Within r²SCAN, Cu_i× in monoclinic chromium(II,III) fluoride [C2/c] (Cr-rich limit, 28-atom supercell) (remark: doubtful) is found to have a ΔEf of 3.08 eV.
Within rVV10, V_Se× in orthorhombic palladium diselenide (Se-rich limit, 24-atom supercell) is found to have a ΔEf of 1.12 eV.
A neutral Bi interstitial in beta-BiI [C2/m] (24-atom cell, Bi-rich) was studied in MACE-MPA-0+D3(BJ) (machine-learned potential), where its ΔEf equals 0.96 eV.
Within r²SCAN, a neutral Sb-on-S antisite in CoSbS [P213] (24-atom cell, from the pure elements) is found to have a ΔEf of 2.29 eV.
Within LDA, Se_i× in trigonal Pt4SSe3Te4 [P3m1] (pure-element reservoirs, 36-atom supercell) (remark: doubtful: it includes the strain energy of another functional's geometry) is found to have a ΔEf of 2.36 eV.
V_N× in cubic Zr4CN3 [Pm-3m] (pure-element reservoirs, 32-atom supercell) was studied in r²SCAN (remark: doubtful: it includes the strain energy of another functional's geometry), where its ΔEf equals 3.90 eV.
Within PET-OMat-S (machine-learned potential), a neutral Co vacancy (site 4 of 5) in Co5Pd [Cm] (36-atom cell, Pd-rich) is found to have a ΔEf of 1.79 eV.
Within r²SCAN, a neutral Na interstitial in Na2PdC2 [P-3m1] (30-atom cell, from the pure elements) (remark: doubtful) is found to have a ΔEf of 0.00 eV.
Within PET-OMat-S (machine-learned potential), Cu_In× in delafossite copper indium oxide (28-atom supercell at -2% equibiaxial strain parallel to (0001), pure elements as reservoirs) is found to have a ΔEf of 2.68 eV.
Within r²SCAN, V_Cu× in cubic Cu2Mg [Fd-3m] (Cu-rich limit, 24-atom supercell) is found to have a ΔEf of 1.24 eV.
V_C× (next to 4 Si) in tetragonal HfSi4C5 [I-4] (pure-element reservoirs, 40-atom supercell) was studied in PW91 (remark: doubtful: it includes the strain energy of another functional's geometry), where its ΔEf equals 3.69 eV.
Within r²SCAN, V_O× (site 2 of 2) in orthorhombic barium peroxide [Pnma] (O-rich limit, 24-atom supercell) is found to have a ΔEf of 0.66 eV.